{"compound": "Y2Al2Ge2C", "space_group": "I4/mmm", "method": "r²SCAN", "nearest neighbours (Al–C) [Å]": 2.06, "nearest neighbours (Y–C) [Å]": 2.39, "nearest neighbours (Al–Ge) [Å]": 2.84}
{"compound": "NiInGaO4", "space_group": "Imma", "method": "r2SCAN+U", "electrons per atom (filled shells, Ni 3d)": 8.2, "band centre from the valence band top (filled shells, Ni 3d) [eV]": -2.69, "electrons per atom (filled shells, In 5s)": 0.5, "band centre from the valence band top (filled shells, In 5s) [eV]": -5.54, "electrons per atom (filled shells, In 5p)": 0.7, "band centre from the valence band top (filled shells, In 5p) [eV]": -4.06}
{"compound": "Ga2Y2GeSi", "space_group": "Amm2, #38", "method": "r²SCAN", "colour CIELAB (L*)": 80, "colour CIELAB (a*)": 2, "colour CIELAB (b*)": -1, "colour CIELAB (C*)": 2}
{"compound": "Ag4Pd3", "space_group": "Immm, #71", "method": "r²SCAN", "remark": "metallic, and in good metals electrons carry most of the heat", "bulk over shear modulus": 3.20, "longitudinal sound speed [km/s]": 4.17, "transverse sound speed [km/s]": 1.96, "mean sound speed [km/s]": 2.20, "Debye temperature [K]": 260, "minimum lattice thermal conductivity [W/(m K)]": 0.70}